First-principles data

LAK on r2SCAN geometries predicts that an O atom (bonded to 4 In; 2.78 Å from the defect) at an O vacancy (charge +2; the missing O was bonded to 4 In; nearest metals In at 2.2 Å, In at 2.5 Å, In at 2.9 Å, In at 3.0 Å and In at 3.6 Å) in am-In2O3 (remark: such values missed their lab check; a learned potential made the glass; the sign means little, as η is near 1) has a ¹⁷O C_Q of 2.50 MHz. r2SCAN-D4//ωB97X-D3(BJ) gives the gas-phase reaction Mo(MeCp)(CO)2(NO) + C6H5OH → Mo(OC6H5)(CO)2(NO) + MeCpH (second reactant: a molecular model of a phenolic hydroxyl; surface modeled: an oxidised carbon mask, or a resist; MeCpH: 1-methylcyclopentadiene) (remark: not checked against measurements; the new group bends back onto the metal, which a surface may not allow) a Δ_rH(298 K) of 126.7 kJ/mol. LAK on r2SCAN geometries predicts that a Ga atom (bonded to 4 O; 3.26 Å from the defect) at an O vacancy holding one H (charge -1; as H on metal; the missing O was bonded to 4 In; nearest metals In at 2.0 Å, In at 2.1 Å, In at 2.2 Å, In at 2.8 Å and Ga at 3.3 Å) in amorphous In-Ga oxide (In:Ga = 1:2) (remark: such values missed their lab check; a learned potential made the glass; metals trap two of the electrons, and in HSE06 such forms are almost never as stable as charge +1) has a C_Q(⁷¹Ga) of 7.5 MHz. HSE06-D3(BJ)//r2SCAN+rVV10 predicts that the reaction NH3(g) → NH2* + H* (dissociative adsorption) at two neighbouring top atoms (bare Si and bare Si) on otherwise H-passivated Si(111) surface (1.15 nm² supercell) (remark: not checked against measurements) has a reactant adsorption energy (negative if bound) of -1.46 eV and an E(product) − E(separated reactants) of -2.49 eV. r²SCAN predicts that H_i defect in amorphous In-Ga-Zn oxide, cation ratio In:Ga:Zn = 5:1:6 (charge state -1, H bonded to two Zn atoms (1.75 and 1.80 Å), closest O 2.55 Å away from H) (remark: a learned potential made the glass; this method's wavenumbers just missed their lab check) has a highest hydrogen mode frequency, harmonic of 1153 cm^-1 and a net atomic charge of H from Bader analysis of -0.46 e. RPBE ΔSCF on r2SCAN+rVV10 geometries predicts that a surface Ti atom (bonded to 5 N, and to O of the adsorbate; 0.5 Å above the adsorbate-free surface's top heavy atom) beside reacted N2O (split into N2 (on Ti) and O (on Ti)) on clean (100)-oriented TiN surface (coverage 0.86 × 10¹⁴ cm⁻²) (remark: its lab check passed, but had no case like this; other products may be lower) has a Ti 2p3/2 BE shift from the substrate signal of 0.28 eV. r²SCAN predicts that a hydrogen dopant on an oxygen site (H_O) in β-gallia (3-fold O site with 2 tetrahedral Ga neighbors, q = +1) has a H–Ga distance to the 2 nearest Ga neighbors of 1.73 Å, a H–Ga stretching force constant for the 2 nearest Ga neighbors of 3.0 eV/Å², a H–Ga distance (3rd nearest Ga atom) of 2.47 Å and a spring constant for stretching between hydrogen and the 3rd closest gallium atom of -0.8 eV/Å². rev-vdW-DF2 gives the reaction PhMe* + O* → cyclo[C(CH2)CHCHCHCHCH]* + OH* on Mo(110) a transition-state C–H bond length for the bond being broken of 1.46 Å, a d(H–O) at the transition state for the incipient bond of 1.20 Å, a transition-state imaginary-mode wavenumber with immobile slab atoms, sign dropped of 1248 cm^-1, a net Bader charge of the adsorbate at the transition state of -1.88 e and a zero-point vibrational energy correction to the forward reaction barrier of -0.13 eV.